Simulation summary

Calculations on the neutral S vacancy (VS) in SrS2 (#140) (24-atom supercell, S-rich conditions) with WC (remark: doubtful: it includes the strain energy of another functional's geometry) yield a defect formation energy of 1.24 eV.